* film of CaWO4(001) on LaBO3(101): r2SCAN+rVV10 work of separation (WoS) 0.93 J m⁻², closest atomic contact across the interface 2.43 angstrom, interface dipole potential 1.29 eV
* Sb2Se3(100)/Ca3Ti2O7(100): r2SCAN+rVV10 with HSE06 band edges ΔEv (Sb2Se3 relative to Ca3Ti2O7) 0.37 eV, ΔEc (Sb2Se3 relative to Ca3Ti2O7) -2.32 eV